DFT results

1. Ca4As3 (space group Pbam): r2SCAN+rVV10 average QTAIM charge of Ca 1.39 e, average QTAIM charge of As -1.86 e
2. Ba₄IrBr₄ (space group C2/m, no. 12), Mössbauer hyperfine parameters of 193Ir: r2SCAN+rVV10 Ir Mössbauer isomer shift with respect to iridium metal 2.83 mm/s
3. CaY₁₂Co₆ (space group Im3̄, no. 204): r2SCAN total magnetic moment per atom 0.07 Bohr magnetons per atom
4. C₁₂H₈CdN₂O₄S (space group P4̄2₁m, no. 113): r2SCAN+rVV10 hull distance 310 meV/atom, atomisation energy per atom 5.11 eV atom⁻¹, mass density 1.92 g/cm³